a-InGaZnO$_{4}$ cooled at a rate of 270 × 10¹² K/s, O atom (bonded to 2 In and 1 Zn; to 1 In, 1 Ga and 1 Zn without the defect; 2.19 Å from the defect) at an O vacancy (charge +2; the missing O was bonded to 2 In and 1 Zn; nearest metals Zn at 2.0 Å, In at 2.0 Å, In at 2.6 Å, Ga at 3.1 Å and Ga at 3.2 Å)
functional: LAK on r2SCAN geometries
remark: such values missed their lab check; a learned potential made the glass
¹⁷O C_Q: 5.65 MHz

amorphous phase of In-Ga-Zn-O with 1:1:4 cation stoichiometry, O atom (bonded to 4 Zn at 1.95 to 2.01 Å), quenched, defect-free, sample ID 1
functional: HSE06 on r2SCAN geometries
remark: such values missed their lab check; a learned potential made the glass; the sign means little, as η is near 1
¹⁷O C_Q: 2.53 MHz